a free-standing (112) film of 7 cation layers cut from tetragonal (P42/nmc) HfO2, indexed on a 3.6 × 3.6 × 5.2 Å cell, bare by r2SCAN+rVV10 (remark: not checked against measurements; the film left that phase as it relaxed, and what it became depends on the search) => mean bond length of O bound to 2 cations (at the face with the higher vacuum level) 2.00 Å, mean Bader charge of O bound to 2 cations (at the face with the higher vacuum level) -1.26 e, mean bond length of O bound to 3 cations (at the face with the higher vacuum level) 2.10 Å, mean Bader charge of O bound to 3 cations (at the face with the higher vacuum level) -1.31 e
substrate-free ZrO2 film 8 cation layers thick, cut parallel to the (110) plane of the monoclinic P21/c crystal, at +3% biaxial strain, bare by r2SCAN+rVV10 (remark: not checked against measurements) => mean bond length of O bound to 2 cations (at the surface) 2.00 Å, mean Bader charge of O bound to 2 cations (at the surface) -1.25 e, mean bond length of O bound to 3 cations (at the surface) 2.14 Å, mean Bader charge of O bound to 3 cations (at the surface) -1.32 e
a free-standing (100) film of 6 cation layers cut from polar orthorhombic (Pca21) Hf0.5Zr0.5O2, polar axis c, Hf and Zr in alternate planes, 2×1 cell, bare by r2SCAN+rVV10 (remark: not checked against measurements) => mean bond length of O bound to 2 cations (at the polarization's negative face) 1.96 Å, mean Bader charge of O bound to 2 cations (at the polarization's negative face) -1.22 e, mean bond length of O bound to 3 cations (at the polarization's negative face) 2.10 Å, mean Bader charge of O bound to 3 cations (at the polarization's negative face) -1.33 e, mean bond length of O bound to 4 cations (at the polarization's negative face) 2.20 Å, mean Bader charge of O bound to 4 cations (at the polarization's negative face) -1.36 e